triclinic FrMn(HSO4)(SO4)·2H2O (space group P1) was studied in r²SCAN+U, where its per-atom electron population of the occupied O(2p) states equals 5.0 and its O 2p-band center vs. VBM (occupied states) equals -4.19 eV.

Within r2SCAN meta-GGA, orthorhombic La2FeCo3 (space group Cmcm) is found to have a per-atom electron population of the occupied La(5d) states of 2.7, a normalized first moment of the occupied La 5d projected density of states about EF of -2.11 eV, a per-atom electron population of the occupied La(4f) states of 0.2, a normalized first moment of the occupied La 4f projected density of states about EF of -1.40 eV, a per-atom electron population of the occupied Co(3d) states of 7.8 and a normalized first moment of the occupied Co 3d projected density of states about EF of -2.05 eV.

hexagonal CsAu5Ga9 (space group P63/mmc) was studied in r2SCAN meta-GGA, where its per-atom electron population of the occupied Cs(5p) states equals 5.9, its normalized first moment of the occupied Cs 5p projected density of states about EF equals -9.30 eV, its per-atom electron population of the occupied Au(5d) states equals 9.5, its normalized first moment of the occupied Au 5d projected density of states about EF equals -5.39 eV, its per-atom electron population of the occupied Ga(4s) states equals 1.2 and its normalized first moment of the occupied Ga 4s projected density of states about EF equals -6.32 eV.

Within r2SCAN meta-GGA, rhombohedral Ag7BiF12 (space group R-3) is found to have a per-atom electron population of the occupied F(2p) states of 5.7 and a normalized first moment of the occupied F 2p projected density of states about EF of -3.91 eV.

monoclinic KAgMnBr5 (space group C2/c) was studied in r²SCAN+U+rVV10, where its per-atom electron population of the occupied Br(4p) states equals 5.5 and its normalized first moment of the occupied Br 4p projected density of states about EF equals -1.95 eV.

Within r²SCAN+rVV10, tetragonal Sr8P5I (space group I-4) is found to have a per-atom electron population of the occupied P(3p) states of 5.0, a P 3p-band center vs. VBM (occupied states) of -0.98 eV, a per-atom electron population of the occupied I(5p) states of 5.6 and an I 5p-band center vs. VBM (occupied states) of -4.67 eV.

Within r²SCAN+U, tetragonal Sr2CuPtO6 (space group I4/m) is found to have a per-atom electron population of the occupied Cu(3d) states of 9.2, a normalized first moment of the occupied Cu 3d projected density of states about EF of -3.75 eV, a per-atom electron population of the occupied Pt(5d) states of 7.1, a normalized first moment of the occupied Pt 5d projected density of states about EF of -5.23 eV, a per-atom electron population of the occupied O(2p) states of 5.0 and a normalized first moment of the occupied O 2p projected density of states about EF of -2.71 eV.

monoclinic Sn3GeS4 (space group Pm) was studied in r²SCAN+rVV10, where its per-atom electron population of the occupied Sn(5s) states equals 1.8, its Sn 5s-band center vs. VBM (occupied states) equals -5.79 eV, its per-atom electron population of the occupied Sn(5p) states equals 1.8, its per-atom electron population of the occupied Ge(4s) states equals 1.8, its Ge 4s-band center vs. VBM (occupied states) equals -7.10 eV and its per-atom electron population of the occupied Ge(4p) states equals 2.0.

monoclinic Pb8Ti8O23 (space group Pm) was studied in r²SCAN+U, where its per-atom electron population of the occupied Pb(6s) states equals 1.8, its Pb 6s-band center vs. VBM (occupied states) equals -7.76 eV, its per-atom electron population of the occupied Pb(6p) states equals 1.0, its Pb 6p-band center vs. VBM (occupied states) equals -5.50 eV, its per-atom electron population of the occupied Ti(3d) states equals 2.0 and its Ti 3d-band center vs. VBM (occupied states) equals -5.60 eV.

ScRu2B3 (space group Cmcm) was studied in r2SCAN meta-GGA, where its per-atom electron population of the occupied Sc(3d) states equals 1.8, its normalized first moment of the occupied Sc 3d projected density of states about EF equals -3.15 eV, its per-atom electron population of the occupied Ru(4d) states equals 7.2, its normalized first moment of the occupied Ru 4d projected density of states about EF equals -3.56 eV, its per-atom electron population of the occupied B(2p) states equals 2.5 and its normalized first moment of the occupied B 2p projected density of states about EF equals -5.29 eV.

triclinic C9H6N3O7Tb (space group P-1) was studied in r²SCAN+rVV10, where its per-atom electron population of the occupied N(2p) states equals 3.3, its N 2p-band center vs. VBM (occupied states) equals -4.70 eV, its per-atom electron population of the occupied H(1s) states equals 0.5 and its H 1s-band center vs. VBM (occupied states) equals -6.75 eV.

tetragonal Y2NiAuAl6 (space group P4mm) was studied in r2SCAN meta-GGA, where its per-atom electron population of the occupied Y(4d) states equals 2.2, its normalized first moment of the occupied Y 4d projected density of states about EF equals -2.12 eV, its per-atom electron population of the occupied Ni(3d) states equals 8.9, its normalized first moment of the occupied Ni 3d projected density of states about EF equals -2.04 eV, its per-atom electron population of the occupied Au(5d) states equals 9.5 and its normalized first moment of the occupied Au 5d projected density of states about EF equals -5.94 eV.

Within r²SCAN+rVV10, monoclinic Tl2YbP2S7 (space group C2/m) is found to have a per-atom electron population of the occupied P(3p) states of 2.9, a per-atom electron population of the occupied S(3p) states of 4.5 and a S 3p-band center vs. VBM (occupied states) of -2.22 eV.

monoclinic SrSn3S4 (space group Pm) was studied in r²SCAN+rVV10, where its per-atom electron population of the occupied Sn(5s) states equals 1.8, its Sn 5s-band center vs. VBM (occupied states) equals -6.05 eV, its per-atom electron population of the occupied Sn(5p) states equals 1.8, its per-atom electron population of the occupied S(3p) states equals 4.8 and its S 3p-band center vs. VBM (occupied states) equals -3.25 eV.

Within r²SCAN+rVV10, monoclinic RhV2Te6 (space group C2/m) is found to have a per-atom electron population of the occupied Rh(4d) states of 8.3, a normalized first moment of the occupied Rh 4d projected density of states about EF of -3.08 eV, a per-atom electron population of the occupied V(3d) states of 3.9, a normalized first moment of the occupied V 3d projected density of states about EF of -1.74 eV, a per-atom electron population of the occupied Te(5s) states of 1.9 and a normalized first moment of the occupied Te 5s projected density of states about EF of -11.45 eV.

Within r²SCAN+U+rVV10, monoclinic CsRbFe2Cl8 (space group C2/m) is found to have a per-atom electron population of the occupied Cs(5p) states of 6.0, a Cs 5p-band center vs. VBM (occupied states) of -5.94 eV, a per-atom electron population of the occupied Rb(4p) states of 6.0, a Rb 4p-band center vs. VBM (occupied states) of -8.55 eV, a per-atom electron population of the occupied Fe(3d) states of 5.8 and a Fe 3d-band center vs. VBM (occupied states) of -5.14 eV.

CdCl2 (space group R-3m) was studied in r²SCAN+rVV10, where its per-atom electron population of the occupied Cd(4d) states equals 10, its Cd 4d-band center vs. VBM (occupied states) equals -6.41 eV, its per-atom electron population of the occupied Cl(3p) states equals 5.6 and its Cl 3p-band center vs. VBM (occupied states) equals -1.41 eV.

Within r2SCAN meta-GGA, Rb3Ag2CaF9 (space group P-3m1) is found to have a per-atom electron population of the occupied Rb(4p) states of 6.0, a Rb 4p-band center vs. VBM (occupied states) of -9.23 eV, a per-atom electron population of the occupied Ag(4d) states of 9.3, an Ag 4d-band center vs. VBM (occupied states) of -2.76 eV, a per-atom electron population of the occupied F(2p) states of 5.7 and a F 2p-band center vs. VBM (occupied states) of -3.34 eV.

Within r²SCAN+rVV10, Y3Se4 (space group C2/m) is found to have a per-atom electron population of the occupied Y(4d) states of 1.9, a per-atom electron population of the occupied Se(4p) states of 4.7 and a normalized first moment of the occupied Se 4p projected density of states about EF of -4.18 eV.

Within r2SCAN meta-GGA, Ni3Au2Sn2 (space group R-3m) is found to have a per-atom electron population of the occupied Sn(5p) states of 3.0 and a normalized first moment of the occupied Sn 5p projected density of states about EF of -4.21 eV.

Within r²SCAN+rVV10, orthorhombic In3BrCl5 (space group Cmmm) is found to have a per-atom electron population of the occupied In(5s) states of 1.4, an In 5s-band center vs. VBM (occupied states) of -3.45 eV, a per-atom electron population of the occupied In(5p) states of 1.1, a per-atom electron population of the occupied Br(4p) states of 5.3, a Br 4p-band center vs. VBM (occupied states) of -2.56 eV and a per-atom electron population of the occupied Cl(3p) states of 5.4.

Within r²SCAN+rVV10, triclinic C10H16O10Zn (space group P-1) is found to have a per-atom electron population of the occupied O(2p) states of 4.8 and an O 2p-band center vs. VBM (occupied states) of -4.77 eV.

Within r2SCAN meta-GGA, trigonal Hf4Sn2CN (space group P-3m1) is found to have a per-atom electron population of the occupied Hf(5d) states of 2.9, a normalized first moment of the occupied Hf 5d projected density of states about EF of -3.31 eV, a per-atom electron population of the occupied Sn(5s) states of 1.4, a normalized first moment of the occupied Sn 5s projected density of states about EF of -8.07 eV, a per-atom electron population of the occupied Sn(5p) states of 2.7 and a normalized first moment of the occupied Sn 5p projected density of states about EF of -3.65 eV.

Within r2SCAN meta-GGA, orthorhombic Hf3Pd4Ge2Si2 (space group Immm) is found to have a per-atom electron population of the occupied Hf(5d) states of 3.0, a normalized first moment of the occupied Hf 5d projected density of states about EF of -2.95 eV, a per-atom electron population of the occupied Pd(4d) states of 9.2, a normalized first moment of the occupied Pd 4d projected density of states about EF of -4.44 eV, a per-atom electron population of the occupied Ge(4s) states of 1.3 and a normalized first moment of the occupied Ge 4s projected density of states about EF of -9.75 eV.

Within r2SCAN meta-GGA, tetragonal Sc2FeIn8 (space group P4/mmm) is found to have a per-atom electron population of the occupied Sc(3d) states of 2.0, a normalized first moment of the occupied Sc 3d projected density of states about EF of -1.81 eV, a per-atom electron population of the occupied Fe(3d) states of 6.8, a normalized first moment of the occupied Fe 3d projected density of states about EF of -2.52 eV, a per-atom electron population of the occupied In(5s) states of 1.1 and a normalized first moment of the occupied In 5s projected density of states about EF of -5.86 eV.

Within r2SCAN meta-GGA, hexagonal Hf3NiGa2Al3 (space group P-62m) is found to have a per-atom electron population of the occupied Ga(4p) states of 2.5, a normalized first moment of the occupied Ga 4p projected density of states about EF of -3.44 eV, a per-atom electron population of the occupied Al(3p) states of 2.3 and a normalized first moment of the occupied Al 3p projected density of states about EF of -4.02 eV.

monoclinic NiTe2Se2 (space group C2/m) was studied in r²SCAN+rVV10, where its per-atom electron population of the occupied Ni(3d) states equals 8.8, its normalized first moment of the occupied Ni 3d projected density of states about EF equals -2.60 eV, its per-atom electron population of the occupied Te(5s) states equals 1.9, its normalized first moment of the occupied Te 5s projected density of states about EF equals -11.72 eV, its per-atom electron population of the occupied Te(5p) states equals 3.9 and its normalized first moment of the occupied Te 5p projected density of states about EF equals -3.65 eV.

monoclinic BaSr2RuO6 (space group P21/c) was studied in r2SCAN meta-GGA, where its per-atom electron population of the occupied Ba(5p) states equals 5.8, its normalized first moment of the occupied Ba 5p projected density of states about EF equals -11.25 eV, its per-atom electron population of the occupied Ru(4d) states equals 5.4, its normalized first moment of the occupied Ru 4d projected density of states about EF equals -4.70 eV, its per-atom electron population of the occupied O(2p) states equals 5.1 and its normalized first moment of the occupied O 2p projected density of states about EF equals -2.36 eV.

Within r²SCAN+U, rhombohedral Fr2NiMnF6 (space group R3m) is found to have a per-atom electron population of the occupied Ni(3d) states of 8.2, a Ni 3d-band center vs. VBM (occupied states) of -2.63 eV, a per-atom electron population of the occupied Mn(3d) states of 5.1, a Mn 3d-band center vs. VBM (occupied states) of -1.63 eV, a per-atom electron population of the occupied F(2p) states of 5.8 and a F 2p-band center vs. VBM (occupied states) of -3.40 eV.

Within r2SCAN meta-GGA, trigonal CsPaH2F8 (space group P-3) is found to have a per-atom electron population of the occupied H(1s) states of 0.2, a H 1s-band center vs. VBM (occupied states) of -5.29 eV, a per-atom electron population of the occupied F(2p) states of 5.4 and a F 2p-band center vs. VBM (occupied states) of -1.47 eV.

Within r²SCAN+rVV10, monoclinic C6H18N2O6P2 (space group P21/c) is found to have a per-atom electron population of the occupied O(2p) states of 5.0, an O 2p-band center vs. VBM (occupied states) of -2.19 eV, a per-atom electron population of the occupied N(2p) states of 3.2 and a N 2p-band center vs. VBM (occupied states) of -6.30 eV.

orthorhombic Sr5Sn2Bi2 (space group Cmce) was studied in r²SCAN+rVV10, where its per-atom electron population of the occupied Bi(6p) states equals 4.8 and its normalized first moment of the occupied Bi 6p projected density of states about EF equals -1.23 eV.